We ran r²SCAN on a neutral oxygen vacancy (V_{O}) in Ge5O25As6 [#148] (O-rich chemical potentials) and found that its E_f is 2.22 eV.